First-principles data

Calculations on MnSn2F6 (P-3m1) with hybrid DFT (HSE06) yield a calculated direct gap Eg^dir of 4.13 eV and a calculated band gap with SOC of 3.81 eV. Calculations on CdPb₂S₆U (R3, rhombohedral) with hybrid DFT (HSE06) yield a calculated direct gap Eg^dir of 1.99 eV, a calculated band gap with SOC of 1.71 eV and a calculated minimum direct band gap with spin-orbit coupling of 1.72 eV.